trigonal ZrNbTe4 (zirconium niobium telluride) (P-3m1), Cr_Nb center, 1 out of 4 by PBEsol+DMFT => long-time d-shell moment in the paramagnet (maximum over sites) 3.362 μB, largest equal-time local magnetic moment of any d shell 3.593 μB